Crystal  Space group  System  Functional  Isotropic part of the surface stress tensor (positive for tension) [N/m]
FeB4 (010) surface  Pnnm  outermost layer half a layer of Fe, subsurface B  DFT-r2SCAN  9.5